Calculated properties

4H-SiC (space group P63mc), Fe on Si's site, on the hexagonal site of Si, net spin 3 μB at charge +1 and 4 μB at charge 0 by HSE06 (remark: the spin is unsure) → mass-weighted displacement ΔQ between the charge states (+1/0) 0.70 amu^½ Å, largest displacement of an atom between the charge states (+1/0) 0.06 Å